Simulation summary

| compound | symmetry | case | theory | remark | result | measured |
|---|---|---|---|---|---|---|
| LaScTi2O6 | R3 | - | DFT (r2SCAN) | - | enthalpy of formation -3.43 eV atom⁻¹ | - |
| chalcopyrite CuInSe2 | I-42d | Se-site S (S(Se)), substituted fraction x = 1/16 | HISS | - | calculated largest spacing between adjacent energy levels near the Fermi level 1.214 eV; calculated energy gap between occupied and unoccupied states 1.214 eV | undoped CuInSe2 (chalcopyrite, I-42d): band gap 1.0 eV (direct) |
| Fe2TlSnO6 | R3 | Fe-site Mn (Mn(Fe)) (site 2 of 2), substituted fraction x = 1/8 | DFT (r2SCAN) | doubtful: the cells may differ in a second way, such as a distortion that only some of them made, so their differences needn't come from the stated change | density of states within about 0.4 eV of the Fermi energy 0.327 states/eV per atom; spin polarization near the Fermi level -9.74 %; total magnetization of the cell 0.563 Bohr magnetons | - |
| Ti3TaIn2 | P-3m1 | - | DFT-PBEsol | - | bulk modulus K 131 GPa | - |
| ScCuGe | P-62m | (10-10) surface plane, t_film = 5.6 Å | hybrid DFT (HSE06) | doubtful: it includes the strain energy of another functional's geometry | surface energy 1.81 J m⁻² | - |
| Cs2AuH5 | I4mm | (100) surface plane, t_film = 15.5 Å | hybrid DFT (HSE06) | - | calculated lowest direct bandgap 2.300 eV | - |
| cubic perovskite SrSiO3 | - | Si-site Nb (Nb(Si)), substituted fraction x = 1/8 | DFT (r2SCAN) | - | total magnetization of the cell 1 Bohr magnetons | - |
| LaPdZn2Si | Imm2 | - | rev-vdW-DF2 | - | density of states within about 0.4 eV of the Fermi energy 0.504 states/eV per atom | - |
| Ba2CuSi2O7 | P-421m | - | DFT (r2SCAN) | - | shear modulus (VRH average) 43.02 GPa; Young's modulus (Voigt–Reuss–Hill average) 111.9 GPa; single-crystal elastic constant C11 165.6 GPa; single-crystal elastic constant C12 77.32 GPa; single-crystal elastic constant C13 62.43 GPa; single-crystal elastic constant C33 120.3 GPa | - |
| YGe | Pnma | Ge-site Sb (Sb(Ge)), substituted fraction x = 1/16 | DFT (r2SCAN) | - | length of lattice vector a 7.973 Å; b-axis lattice constant 3.974 Å; lattice parameter c 5.807 Å; mean dopant–neighbour distance over the 9 closest atoms 3.055 Å; relative change in mean atomic volume 1.319 % | - |
| 1T-SnSe2 | P-3m1 | Sn-site W (W(Sn)), substituted fraction x = 1/9 | SCAN | doubtful: it includes the strain energy of another functional's geometry | energy of substitution 1.13 eV | - |
| ScPd5Zn4 | P4/mmm | - | r2SCAN+SOC | - | calculated bandgap 0.00 eV | - |
| PdTeSe | P21/m | neutral native Se interstitial (Se(i)), 48-atom supercell, elemental reference states | DFT-PBEsol | - | energy of formation 1.71 eV | - |
| Ba2Ca2Au4BiSb3 | Cm | - | AK13 | - | calculated bandgap 0.00 eV | - |
| NbPd14Ag | P4/mmm | neutral Nb on the Pd site (Nb(Pd)) (site 5 of 5), 32-atom supercell, elemental reference states | PET-MAD-S 1.6 (machine-learned potential) | - | energy of formation -1.71 eV | - |
| CaZn2Ga3 | P6/mmm | Zn-site In (In(Zn)), substituted fraction x = 1/12 | DFT (r2SCAN) | - | energy of substitution 0.74 eV | - |